With r2SCAN meta-GGA, we obtain for LiTlO2 (Pmc2_1) a volume of 13.5 Å³ per atom.

With r2SCAN+rVV10, we obtain for NiSc7I12 (R-3) (remark: the magnetic order is undecided) a magnetic moment of 0.00 μB per atom.

With DFT (PBE), we obtain for LuVB4 (Cmmm) a calculated band gap of 0.00 eV.

With r2SCAN meta-GGA, we obtain for Lu4Zn15 (Pmmm) a density of 8.62 g/cm³, an energy above competing phases of 51 meV/atom, a cohesive energy of 2.36 eV/atom and a states at Fermi level of 0.43 per eV per atom.